Task: estimate the PBE result for a nanosheet of TiSnS$_{2}$Se$_{2}$ (biaxial in-plane strain ε = +0.5%).
Answer: N(E) within ~0.2 eV of E$_{F}$ 0.156 states/eV per atom

Q: What does PBE give for LaGe$_{2}$ [I4/mmm]?
A: The N(E) within ~0.2 eV of E$_{F}$ is 0.513 states/eV per atom and the avg. Fermi velocity v$_{F}$ is 6.110 10⁵ m/s.

Q: What does PBEsol give for Nb$_{3}$Mo$_{3}$AgAl [Pmm2] (+2.4% [010] uniaxial strain)?
A: The N(E) within ~0.2 eV of E$_{F}$ is 1.054 states/eV per atom, the strain energy E$_{s}$ is 7.930 meV per atom and the axial stress under uniaxial loading (tensile positive) is 6.590 GPa.

Q: What does PBEsol give for CuGaOSe [P3m1] (fixed CuGaOTe cell)?
A: The N(E) within ~0.2 eV of E$_{F}$ is 0.455 states/eV per atom.

Task: estimate the r2SCAN result for a nanosheet of Sc$_{4}$SiOCl$_{4}$.
Answer: N(E) within ~0.2 eV of E$_{F}$ 0.299 states/eV per atom

Q: What does r2SCAN give for PbCr$_{2}$SiO$_{6}$ [P4mm] (fixed PbCr$_{2}$GeO$_{6}$ cell)?
A: The N(E) within ~0.2 eV of E$_{F}$ is 0.335 states/eV per atom, the spin polarization near the Fermi level is 100 % and the maximum local spin moment is 2.390 μB.

Q: What does PW91 give for ordered Hf$_{1.5}$Ti$_{0.5}$CN [P4mm]?
A: The N(E) within ~0.2 eV of E$_{F}$ is 0.247 states/eV per atom.

Q: What does r2SCAN+D3(BJ) give for CdIn$_{2}$GeO$_{6}$ [P-6m2]?
A: The N(E) within ~0.2 eV of E$_{F}$ is 0.083 states/eV per atom.

Q: What does PBE+D3(BJ) give for TiMoS$_{4}$ [P-6m2] (+3% equibiaxial strain in (0001)) (remark: doubtful)?
A: The N(E) within ~0.2 eV of E$_{F}$ is 0.267 states/eV per atom.

Task: estimate the LDA result for SbGa$_{2}$AlN$_{4}$ [P-42m].
Answer: N(E) within ~0.2 eV of E$_{F}$ 0.263 states/eV per atom

Q: What does WC give for Rb4PCl [P-6m2] (on the lattice of Cs4PCl) (remark: doubtful)?
A: The N(E) within ~0.2 eV of E$_{F}$ is 0.061 states/eV per atom.

Q: What does PBE give for FePtGa$_{2}$ [P4/mmm] (remark: doubtful)?
A: The N(E) within ~0.2 eV of E$_{F}$ is 0.292 states/eV per atom.

Q: What does rev-vdW-DF2 give for HfSSe [P63mc] (at 1 GPa)?
A: The N(E) within ~0.2 eV of E$_{F}$ is 0.151 states/eV per atom.

Q: What does r2SCAN give for Ta$_{3}$WMo$_{2}$ [Amm2] (-0.75% [010] uniaxial strain)?
A: The N(E) within ~0.2 eV of E$_{F}$ is 0.689 states/eV per atom, the strain energy E$_{s}$ is 0.803 meV per atom and the axial stress under uniaxial loading (tensile positive) is -1.780 GPa.

Q: What does PBE give for Zr$_{3}$MoSi$_{4}$ [Pm] (fixed Ti$_{3}$MoSi$_{4}$ cell)?
A: The N(E) within ~0.2 eV of E$_{F}$ is 0.507 states/eV per atom.

Task: estimate the vdW-DF2 result for TiNb$_{4}$Ru$_{5}$ [P4/mmm].
Answer: N(E) within ~0.2 eV of E$_{F}$ 1.188 states/eV per atom